Calculated properties

crystal & symmetry & method & calculated band gap E_g [eV] \\
\hline
CuRu & P4/mmm, tetragonal & PBEsol & 0.00 \\
Mg2GaVP4 & I-4 & r2SCAN & 0.25 \\